When interstitial O near SiO2 on Si-strained Si0.5Ge0.5(001) (in a-SiO2, 3.7 Å from interface 2, nearest neighbours 1 O + 1 Si (q = 0) and 2 Si (q = -2)) is calculated with TASK (remark: one site in one model; one charge is only metastable; its depth differs with its charge; the same calculation in HSE06 missed its lab check), the Fermi level position above the Si0.5Ge0.5 VBM where the stable charge state changes between 0 and -1 is -1.15 eV.